First-principles data

| Formula | Case | Method | Remark | Principal ⁴⁷Ti hyperfine value (smallest in size) [MHz] | Principal ⁴⁷Ti hyperfine value (middle in size) [MHz] | Principal ⁴⁷Ti hyperfine value (largest in size) [MHz] | Core-polarization part of the isotropic ⁴⁷Ti hyperfine coupling [MHz] |
|---|---|---|---|---|---|---|---|
| rutile (TiO2) | (F(O)–F(O)) defect complex, charge +1, spin 1/2, about C1 symmetry, nucleus: Ti with 6 O at 1.86 to 2.03 Å, 2.87 Å from the atom with the most spin | hybrid DFT (HSE06) | hardly checked against measurements for such a metal; this charge is never the stable one; much of the isotropic part may be the PAW potential's error; the orbital term is left out, and may be large | -0.60 | 1.72 | 3.37 | 4.52 |